First-principles data

tetragonal BaTiO3 in P4mm, biaxial ε∥ = +3%, (100) plane / revPBE / me*: 0.67 m_0 [observed: BaTiO3 (P4mm): electron mass 6.5 m_e (n-type)]
L12 ScAl3 in Pm-3m / PBE+SOC / electronic density of states near the Fermi level (within about 0.2 eV): 0.330 states/eV per atom / mean Fermi speed: 7.301 10⁵ m/s